Calculated properties

monoclinic Li2HfWO6 (C2) | PBE (remark: doubtful) | hole effective mass (harmonic mean over directions) 2.140 m_0
GeSb2Te4, two-dimensional structure, +1.5% biaxial strain in its plane | PBE (remark: doubtful: the gap is so narrow that the bands may be inverted) | hole effective mass (harmonic mean over directions) 0.258 m_0